Relaxed structures from a DFT study of the aqueous cleavage of the Si-O bond of Si(OH)3-OGe(OH)3 (a cluster model of SiGe's oxide) by water (helped by NH3); 3 further explicit waters

They can include metastable forms and fragments. Learned potentials proposed many of the starting structures.

The reactants' complex (1 Ge, 17 H, 1 N, 11 O and 1 Si atoms, singlet), relaxed in B3LYP-D4 in a continuum of water:
31
pbc="F F F"
O -1.974 0.562 -1.141
Ge -2.289 -0.865 -0.121
O -1.838 -2.365 -0.945
O -4.004 -0.913 0.312
O -1.479 -0.71 1.436
Si 0.02 -0.224 1.96
O 0.367 -1.075 3.331
O 1.147 -0.468 0.861
O -0.124 1.354 2.425
O -0.989 2.753 0.199
N 1.506 1.617 -0.81
O 3.678 -1.048 1.47
O 0.841 -2.019 -1.208
O 0.113 0.052 -2.8
H -1.258 0.389 -1.811
H -0.856 -2.384 -1.095
H -4.584 -0.987 -0.463
H -0.231 -0.976 4.086
H 1.218 1.264 -1.737
H -0.464 1.96 1.725
H -1.467 2.05 -0.305
H -1.585 3.515 0.234
H 1.451 0.803 -0.119
H 0.829 2.337 -0.513
H 2.45 2.011 -0.853
H 2.723 -0.82 1.287
H 3.84 -0.724 2.368
H 1.014 -1.475 -0.371
H 1.535 -2.691 -1.264
H -0.033 -0.135 -3.739
H 0.445 -0.788 -2.396

The products' complex (1 Ge, 17 H, 1 N, 11 O and 1 Si atoms, singlet), relaxed in B3LYP-D4 in a continuum of water:
31
pbc="F F F"
O 0.416 -3.079 -1.011
Ge 0.237 -2.785 0.738
O 1.865 -2.393 1.441
O -0.216 -4.43 1.287
O -0.824 -1.504 1.18
Si 1.502 1.254 0.818
O 2.666 0.151 1.102
O 1.971 2.724 1.378
O 1.353 1.424 -0.809
O 0.397 -0.66 -2.333
N -2.115 -0.406 -0.913
O -2.065 2.18 0.455
O 0.088 0.849 1.527
O -0.556 3.114 -1.615
H 0.452 -2.228 -1.513
H 2.548 -3.033 1.183
H -0.326 -4.471 2.25
H 2.407 -0.8 1.229
H 2.049 2.841 2.337
H 0.693 2.099 -1.136
H 0.841 0.068 -1.835
H 0.733 -0.606 -3.24
H -1.407 -0.396 -1.667
H -2.966 -0.875 -1.235
H -1.681 -0.918 -0.08
H -1.341 1.78 0.995
H -2.62 2.685 1.068
H -0.255 -0.12 1.415
H -2.331 0.56 -0.618
H -1.192 2.925 -0.882
H -0.32 4.049 -1.515

An intermediate (1 Ge, 17 H, 1 N, 11 O and 1 Si atoms, singlet), relaxed in B3LYP-D4 in a continuum of water:
31
pbc="F F F"
O 1.944 -1.564 -0.238
Ge 0.909 -1.268 1.181
O 1.906 -1.356 2.657
O -0.241 -2.6 1.391
O 0.049 0.259 1.057
Si 0.675 1.938 1.204
O 2.138 1.302 1.788
O 1.244 3.597 1.259
O 0.441 2.097 -0.475
O 1.042 0.139 -2.174
N -2.351 0.093 -0.223
O -1.452 -3.316 -0.933
O -0.572 2.296 2.287
O -1.313 -1.118 -2.566
H 1.685 -0.976 -0.992
H 2.297 -0.464 2.756
H -0.669 -2.867 0.535
H 2.813 1.978 1.935
H 1.245 3.978 2.147
H 0.65 2.988 -0.791
H 0.834 0.918 -1.584
H 1.624 0.471 -2.873
H -2.773 1.021 -0.33
H -3.005 -0.517 0.276
H -2.14 -0.311 -1.16
H -1.374 -2.582 -1.589
H -1.003 -4.071 -1.342
H -1.086 1.511 2.524
H -1.442 0.166 0.315
H -0.434 -0.658 -2.562
H -1.64 -1.083 -3.478
